{"compound": "Si0.5Ge0.5(100)-(2×1), with one Cl on each dimer atom", "system": "one impact of a neutral 50 eV Kr atom, incident along the normal, on a line that passes 0.53 Å from Cl 2.0 Å above the top and 1.22 Å from Ge at the top, slab at 0 K", "method": "r2SCAN molecular dynamics", "remark": "the slab is thin for this impact; one trajectory, not a mean", "final KE of the retained atoms (t = 570 fs) [eV]": 7.24, "end-of-run PE gain (after 570 fs) [eV]": 17.18, "dissipated energy E_diss from damping that mimics the surrounding solid (end of run, 570 fs) [eV]": 23.78}
{"compound": "amorphous multicomponent oxide with In, Ga and Zn cations in a mole ratio of 2:3:1", "system": "Ga atom (bonded to 4 O; 3.84 Å from the defect) at an O vacancy holding one H (charge -1; as H on metal; the missing O was bonded to 1 In and 2 Ga; nearest metals In at 1.8 Å, Ga at 1.8 Å, Ga at 2.4 Å, Zn at 2.8 Å and In at 2.9 Å)", "method": "LAK on r2SCAN geometries", "remark": "such values missed their lab check; a learned potential made the glass; metals trap two of the electrons, and in HSE06 such forms are almost never as stable as charge +1", "⁷¹Ga NMR quadrupolar coupling parameter C_Q [MHz]": 9.2}
{"compound": "N_Si–H near the SiO2-on-Si(001) interface, model 2", "system": "distance from interface 1 into the amorphous SiO2: 0.8 Å", "method": "r2SCAN", "remark": "one site in one model; its depth differs with its charge; this method missed its lab check", "O-H bond length, charge state 0 [Å]": 0.965, "oxygen–hydrogen harmonic stretching wavenumber, charge state 0 [cm^-1]": 3719, "anharmonic ν(O-H), q = 0 [cm^-1]": 3510, "harmonic O–²H stretching frequency, charge state 0 [cm^-1]": 2707, "anharmonic O-D stretching frequency, charge state 0 [cm^-1]": 2596}
{"compound": "zircon-type hafnium silicate", "system": "substitutional bismuth on the hafnium site, overall spin moment 1 μB when the defect charge is 0, 0 μB when it is -1", "method": "HISS", "remark": "such values missed their lab check", "emission FWHM at 0 K for electron capture in charge state 0 [eV]": 0.64, "luminescence band width at 0 K for capture of a hole by the defect with charge -1 [eV]": 0.58}
{"compound": "amorphous-phase SnO2", "system": "reaction Sn-O + HCl → Sn-Cl + H-O of one molecule with one Sn-O bond, attack on Sn bonded to 5 O, cleaving one 1.97 Å bond to O that bridges 2 Sn at 142°, site chosen for low product energy", "method": "r2SCAN+rVV10", "remark": "this method missed its lab check on reaction energies; a learned potential made the glass; other bonds change too; the search is unsure in glasses with a metal; the molecule falls apart with no barrier; the attacked bond doesn't fully break", "energy of reaction from the separated gas molecule and glass, negative when energetically favored [eV]": -0.51}
{"compound": "Cu (copper)", "space_group": "Fm-3m", "system": "sulfur atoms randomly occupying copper lattice sites, mean over directions with stationary atoms, 2.9 defects for every 100 sites of the host lattice", "method": "PBEsol + Kubo-Greenwood", "ρ_res [μΩ·cm]": 21.9, "residual resistivity per unit defect concentration [μΩ cm per % of sites]": 7.6}
{"compound": "Cu_In defect near the interface between amorphous HfO2 and the amorphous In3GaZn2O8 beneath it", "system": "a-In3GaZn2O8 side, 0.6 Å from interface 2, site with 6 O nearest neighbors", "method": "HSE06", "remark": "one site in one model; this method missed its lab check", "Fermi-contact term A_iso for Cu-63, atom of highest spin density, q = +1 [MHz]": -335.2}
{"compound": "reaction Al(dmap)I* → AlI* + dmap* on Al/Cu-terminated η2-CuAl(001) (axes b < c < a)", "system": "dmap: 1-dimethylamino-2-propoxide", "method": "optB88-vdW//rev-vdW-DF2", "remark": "the same calculation in rev-vdW-DF2 missed its lab check; DFT didn't follow the whole path", "forward barrier Ea,fwd, referenced to the adsorbed reactant [eV]": 1.03}
{"compound": "reaction ScCp2Cl* + H* → ScCpCl* + CpH* on Al/Sc-terminated Al3Sc(111) precovered with 10.3 H per nm²", "system": "lateral cell area: 2.03 nm²", "method": "harmonic transition-state theory on RPBE//rev-vdW-DF2", "remark": "only an estimate, as no saddle converged; may be too fast, as any rise to the separated fragments isn't counted", "log10 of the forward rate constant in site⁻¹ s⁻¹ at 200 °C and unit coverages": -7.2, "log10 of the forward rate constant in site⁻¹ s⁻¹ at 300 °C and unit coverages": -3.7, "log10 of the forward rate constant in site⁻¹ s⁻¹ at 400 °C and unit coverages": -1.3}
{"compound": "amorphous multicomponent oxide with In, Ga and Zn cations in a mole ratio of 2:1:2", "system": "O atom (neighbours Zn at 1.92 Å (which has 4 O), Zn at 1.95 Å (4 O), Zn at 1.96 Å (4 O), In at 2.13 Å (5 O)), defect-free quenched configuration #5", "method": "LAK ΔSCF on r2SCAN geometries", "remark": "not checked against measurements; a learned potential made the glass", "ΔEB(O 1s) with respect to the pristine-film O average [eV]": -0.36}
{"compound": "amorphous-phase As2Se3", "system": "one CH4 molecule, at one cell's bottleneck, in a ring of 6 As and 5 Se atoms, centred 2.08 Å from the nearest atom of the undisturbed glass, closest contact H to As 2.60 Å, at the transition state", "method": "r2SCAN+rVV10", "remark": "a learned potential made the glass; one of the path's saddles is unconfirmed, so the barrier may be too low; a lower path may be missing", "highest harmonic vibrational wavenumber of the guest in the rigid glass [cm^-1]": 3190, "2nd highest guest harmonic frequency in the frozen-host approximation [cm^-1]": 3160, "ω_harm of the guest (3rd highest mode, fixed host) [cm^-1]": 3130, "ω_harm of the guest (4th highest mode, fixed host) [cm^-1]": 3000, "ω_harm of the guest (5th highest mode, fixed host) [cm^-1]": 1530, "ω_harm of the guest (6th highest mode, fixed host) [cm^-1]": 1520}
{"compound": "atomic O on Me-amd/Rh(111) (2.5 Me-amd per nm²)", "system": "1.57 nm² cell, Me-amd: N,N'-dimethylacetamidinate", "method": "rev-vdW-DF2", "adsorbate net charge from Bader charge analysis [e]": -0.79, "ΔΦ_ads [eV]": 0.04, "highest harmonic wavenumber of the adsorbate [cm^-1]": 476}
{"compound": "wurtzite AlN", "space_group": "P63mc", "system": "Ca on Al's site next to Ge on Al's site, charge -1, spin 1/2, about C1 symmetry, nucleus: Al with 4 N at 1.88 to 1.90 Å, 5.15 Å from the atom with the most spin", "method": "DD-PBE0 on HSE06 geometries", "remark": "this charge is never the stable one", "quadrupole coupling constant CQ(²⁷Al) [MHz]": 1.89, "atomic spin population (Voronoi partitioning) [electrons]": 0.004}
{"compound": "wurtzite Zn0.67Mg0.33O:Zr with 4.17% cation-site substitution and 4.17% of cation sites vacant for charge compensation", "system": "stress-free, one Zn28Mg16Zr2O48 SQS, most favourable unconstrained ferroelectric reversal path identified in a cell of 48 f.u.", "method": "HSE06 on r2SCAN+rVV10 geometries", "remark": "not checked against measurements", "polarization switching barrier [meV per formula unit]": 25.4}
{"compound": "single Ar atom on suspended graphene containing a double vacancy", "system": "TS geometry for crossing the membrane", "method": "HSE06-D3(BJ) on r2SCAN+rVV10 geometries", "remark": "bonds of the sheet break open; the top is a crossing of two spin states, not a saddle; the spin crossing may be too high", "net spin magnetic moment μs [μ_B]": 2}
{"compound": "Si0.75Ge0.25(001)/SiO2 interface with Si0.75Ge0.25 pseudomorphically strained to Si", "system": "Si dangling bond (backed by two Si and one Ge, a model of the Pb1 centre) with added Br near the interface, 1.0 Å deep in Si0.75Ge0.25, measured from interface 1", "method": "r2SCAN", "remark": "one site in one model; the site was built around H, so may be tight; a lower structure may be missing; its depth differs with its charge; not checked against measurements", "passivation reaction energy relative to Br2 molecules, with the Fermi level at Si0.75Ge0.25 midgap (negative if exothermic) [eV]": -1.21, "defect passivation reaction energy from HBr evolving 1/2 H2, exothermic negative, EF at midgap of Si0.75Ge0.25 [eV]": -0.67}
{"compound": "V_Ga near the Si3N4/Al0.25Ga0.75N interface on the polar faces of Al0.25Ga0.75N", "system": "0.7 Å deep in Al0.25Ga0.75N, measured from interface 1 (metal-polar (0001) face of Al0.25Ga0.75N against Si3N4), 4 N neighbours", "method": "TASK", "remark": "one site in one model; a metastable level in HSE06; includes a wider rearrangement of the stack; the same calculation in HSE06 missed its lab check", "Et − Ev (+2/+1), Al0.25Ga0.75N [eV]": 0.13, "Et − Ev (+1/0), Al0.25Ga0.75N [eV]": 1.52}
{"compound": "amorphous In-Ga-Zn oxide (In:Ga:Zn = 1:4:1)", "system": "Ga atom (bonded to 5 O at 1.84 to 2.11 Å), defect-free, quenched sample 6", "method": "HSE06 on r2SCAN geometries", "remark": "such values missed their lab check; a learned potential made the glass", "⁷¹Ga NMR quadrupolar coupling parameter C_Q [MHz]": 20.5}
{"compound": "the aqueous cleavage of the Ga-P bond of Ga(OH)2(H2O)-PH2 (a cluster model of GaP) by H3PO4", "system": "6 further explicit waters, etchant at 1 mol/L, a path on which the metal first binds the new group", "method": "r2SCAN-D4/SMD//B3LYP-D4", "remark": "this method missed its lab check; the change with temperature is unreliable; the metal has fewer neighbors than in many solids, so may react far more easily than its film; the metal may hold too few waters; ωB97M-V's barriers on metals are below measured ones", "log10 of the Eyring rate constant per bond (s⁻¹) at 80 °C and 1 M etchant": 4.9, "log10 of the Eyring rate constant per bond (s⁻¹) at 160 °C and 1 M etchant": 6.3}
{"compound": "gas-phase dissociative ionization e⁻ + PMe2(NiPr2) → PMe(NiPr2)⁺ + CH3 + 2 e⁻", "method": "ωB97M-V//ωB97X-D3(BJ)", "remark": "not checked against measurements", "0 K thermochemical threshold energy [eV]": 8.89}
{"compound": "the gas-phase addition MoO2(acac)2 + HCHO → Mo(HCOO)(acac)2(OH)", "system": "acac: acetylacetonate", "method": "transition-state theory with Eckart tunneling on ωB97M-V//ωB97X-D3(BJ)", "remark": "not checked against measurements; needs a change of spin, so may be far slower; may be far slower at low pressure; a path in another spin may be far faster", "decadic logarithm of the limiting high-pressure reaction probability per collision for the S = 1 pathway at 100 °C": -36.1, "decadic logarithm of the limiting high-pressure reaction probability per collision for the S = 1 pathway at 200 °C": -29.5, "decadic logarithm of the limiting high-pressure reaction probability per collision for the S = 1 pathway at 300 °C": -25.1, "decadic logarithm of the limiting high-pressure reaction probability per collision for the S = 1 pathway at 400 °C": -22.0}
{"compound": "fluorinated monoclinic HfO2(-111) surface (18.3 F/nm²)", "system": "surface Hf atom (bonded to 3 O and 4 F, and to O of the adsorbate; 2.1 Å below the adsorbate-free surface's top heavy atom) beside intact adsorbed H2O2, 0.76 nm⁻² coverage", "method": "r2SCAN ΔSCF on r2SCAN+rVV10 geometries", "remark": "its lab check passed, but had no case like this; the surface is metastable, as it has a lower form; a bond of the surface opens; less sure for a transition metal in a compound", "ΔBE(Hf 4f7/2) vs. the substrate peak [eV]": 0.98, "ΔBE_initial(Hf 4f7/2) vs. substrate peak [eV]": 0.73, "final-state component of the Hf 4f7/2 CLS (referenced to the substrate line) [eV]": 0.25}
{"compound": "cubic zinc-blende AlN with 12.5% of the cations substituted by Zn and 12.5% by Sn", "system": "0 GPa, Al36Zn6Sn6N48 quasirandom supercell, single configuration", "method": "r2SCAN+rVV10", "effective CN of N": 3.9, "average length of bonds to N [Å]": 1.922}
{"compound": "Al(C2H5)2(acac) adsorbed on Al/Cu-terminated θ-CuAl2(101)", "system": "acac: acetylacetonate", "method": "optB88-vdW//rev-vdW-DF2", "remark": "the same calculation in rev-vdW-DF2 missed its lab check", "E_ads (negative if bound) [eV]": -1.39, "formation energy referenced to solid Al and gas-phase CH4, H2O and H2 [eV]": 4.45}
{"compound": "Ge dangling bond (backed by three O) with added O near the interface of GeO2 on Ge(001)", "system": "distance from interface 2 into the amorphous GeO2: 3.6 Å", "method": "HISS", "remark": "one site in one model; a nearby site is lower; a lower state of another sort isn't counted; the site was built around H, so may be tight; a lower structure may be missing; the passivant also bonds to other atoms; its rebonding leaves an atom further out short of a bond; not checked against measurements", "O binding energy at fixed charge state q = 0 (free-atom reference, positive = bound) [eV]": 5.08, "binding energy Eb with respect to a free O atom (EF at Ge mid-gap, Eb > 0 if bound) [eV]": 5.08}
{"compound": "Si(110) surface with all other sites capped by H", "system": "band of the bend of SiH bonded to Ge and two Si (2 modes per cell) beside the reacting site before the step Si2H6(g) → Si2H5* + H* (at two bonded surface atoms (bare Si and bare Ge)), A_cell = 1.3 nm²", "method": "PBEsol", "remark": "not checked against measurements", "IR intensity per cell from the dynamic dipole normal to the surface [km/mol]": 0.9}
{"compound": "cleavage of the In–O bond by aqueous F⁻ in the In(OH)2(H2O)-OIn(OH)2(H2O) cluster model of In2O3", "system": "3 additional explicit waters, etchant concentration 1 mol/L, via initial coordination of the entering group to the metal", "method": "ωB97M-V/C-PCM//B3LYP-D4", "remark": "this method missed its lab check; the metal has fewer neighbors than in many solids, so may react far more easily than its film; the metal may hold too few waters; ωB97M-V's barriers on metals are below measured ones; forms with a further bridge, which can be much lower, were left out", "Gibbs free energy of activation ΔG‡ at 25 °C for the greatest climb from the reactants or any previously reached minimum [kJ/mol]": 38.3, "log10 of the Eyring rate constant per bond (s⁻¹) at 25 °C and 1 M etchant": 6.1}
{"compound": "a-GaZnO (Ga:Zn = 5:1)", "system": "Ga atom (bonded to 5 O; 3.25 Å from the defect) at an O vacancy holding two H (charge +2; as one H on metal and a hydroxyl; the missing O was bonded to 3 Ga; nearest metals Ga at 1.8 Å, Ga at 2.0 Å, Ga at 2.2 Å, Ga at 3.1 Å and Zn at 3.6 Å)", "method": "LAK on r2SCAN geometries", "remark": "such values missed their lab check; a learned potential made the glass", "⁷¹Ga NMR quadrupolar coupling parameter C_Q [MHz]": 8.2}
{"compound": "amorphous multicomponent oxide with In, Ga and Zn cations in a mole ratio of 2:1:3", "system": "O atom (bonded to 3 In and 1 Zn; 2.86 Å from the defect) at an O vacancy (charge +2; the missing O was bonded to 3 In and 1 Ga; nearest metals In at 2.2 Å, In at 2.3 Å, In at 2.5 Å, Ga at 2.6 Å and Ga at 3.1 Å)", "method": "HSE06 on r2SCAN geometries", "remark": "such values missed their lab check; a learned potential made the glass", "¹⁷O quadrupole coupling constant (C_Q) [MHz]": 4.60}
{"compound": "ZrO2 with the monoclinic P21/c structure and dual cation substitution by Sc (12.5%) and W (6.25%)", "system": "0 GPa, Zr26Sc4W2O64 quasirandom supercell, single configuration", "method": "HSE06 on r2SCAN+rVV10 geometries", "remark": "not checked against measurements", "energy above the polar orthorhombic phase (Pca2_1) [meV per formula unit]": -66.1}
{"compound": "non-polar orthorhombic (Pbcn) HfO2 with C on 3.12% of the anion sites and compensating vacancies on 3.12% of the O sites", "system": "Hf32C2O60 supercell, zero stress", "method": "r2SCAN", "remark": "not checked against measurements", "shortest pseudocubic lattice parameter [Å]": 4.966, "pseudocubic lattice parameter bpc, with apc ≤ bpc ≤ cpc [Å]": 5.235, "largest of the three pseudocubic cell lengths [Å]": 5.704}
{"compound": "h-BN", "space_group": "P63/mmc", "system": "Be on B's site next to Si on B's site, at the measured lattice, charge +1, spin 1/2, about C1 symmetry, nucleus: N with 3 B at 1.43 to 1.46 Å, 2.44 Å from the atom with the most spin", "method": "DD-PBE0 on HSE06 geometries", "¹⁴N Fermi contact hyperfine constant [MHz]": 1.88, "¹⁴N dipolar HFCC A_dip (A∥ = A_iso + 2A_dip) [MHz]": 2.58, "quadrupolar coupling constant CQ for nitrogen-14 [MHz]": -0.50, "atomic spin population (Voronoi partitioning) [electrons]": 0.050}